Calculated properties

## Mg3PtGa3Ge2 in P-62m, As_Ge, 8.33% As
r2SCAN results
lattice parameter along the a axis: 6.754 Å
unit-cell edge length c: 4.008 Å
avg. dopant–NN distance (9 neighbors): 2.819 Å
volume change per atom: -0.043 %

## B2 PdIn, Ta_In, 1 in 16
r2SCAN results
lattice parameter along the a axis: 3.267 Å
avg. dopant–NN distance (8 neighbors): 2.722 Å
volume change per atom: 0.082 %

## Mg2Al2S2Se3 in P-3m1
HSE06+D3 results
lattice parameter along the a axis: 3.803 Å
unit-cell edge length c: 15.79 Å
ρ_calc: 3.390 g/cm^3
average nearest-neighbour interatomic distance: 2.371 Å
mean spacing of neighbouring layers: 15.79 Å

## LaMoO4F in C2/m, N_O (site 1 of 3), 1 in 16
r2SCAN results
lattice parameter along the a axis: 9.989 Å
unit cell dimension b: 7.647 Å
unit-cell edge length c: 7.159 Å
mean dopant–nearest-neighbour distance: 1.816 Å
volume change per atom: 0.437 %